Computed values

Q: What does ωB97M-V//ωB97X-D3(BJ) give for the gas-phase dissociative ionization e⁻ + dmp → (CH3)2NCH2CHCH2⁺ + H + 2 e⁻ (parent molecule: 3-dimethylaminopropyl radical) (remark: not checked against measurements)?
A: The thermodynamic threshold (T = 0 K) is 9.06 eV.

Q: What does B2GP-PLYP-D3(BJ)//ωB97X-D3(BJ) give for the gas-phase dissociative ionization e⁻ + TeHPh → TePh⁺ + H + 2 e⁻ (remark: not checked against measurements)?
A: The thermodynamic threshold (T = 0 K) is 10.44 eV.

Task: estimate the r2SCAN-D4//ωB97X-D3(BJ) result for the gas-phase ion-pair formation e⁻ + Hf(OMe)3 → Hf(OMe)2⁺ + OCH3⁻ + e⁻ (remark: not checked against measurements).
Answer: thermodynamic threshold (T = 0 K) 9.53 eV

Task: estimate the PBE0-D3(BJ)//ωB97X-D3(BJ) result for the gas-phase dissociative ionization e⁻ + SeMe(NCO) → SeMe⁺ + NCO + 2 e⁻ (remark: not checked against measurements).
Answer: thermodynamic threshold (T = 0 K) 11.44 eV

Q: What does r2SCAN-D4//ωB97X-D3(BJ) give for the gas-phase dissociative ionization e⁻ + Ga(NEtMe)2 → Ga(NEtMe) + NEtMe⁺ (rearranged) + 2 e⁻ (remark: not checked against measurements)?
A: The thermodynamic threshold (T = 0 K) is 6.38 eV.

Task: estimate the B2GP-PLYP-D3(BJ)//ωB97X-D3(BJ) result for the gas-phase dissociative ionization e⁻ + ZnMe(SiMe3) → ZnMe⁺ + SiMe3 + 2 e⁻ (remark: not checked against measurements).
Answer: thermodynamic threshold (T = 0 K) 10.10 eV

Task: estimate the B2GP-PLYP-D3(BJ)//ωB97X-D3(BJ) result for the gas-phase dissociative electron attachment e⁻ + Hf(OMe)2 → Hf(OMe) + OCH3⁻ (remark: not checked against measurements).
Answer: thermodynamic threshold (T = 0 K) 3.80 eV

Q: What does PBE0-D3(BJ)//ωB97X-D3(BJ) give for the gas-phase ion-pair formation e⁻ + AlH(OH2) → AlH⁻ + H2O⁺ + e⁻ (remark: not checked against measurements; a structure keeps a stray imaginary mode)?
A: The thermodynamic threshold (T = 0 K) is 12.48 eV.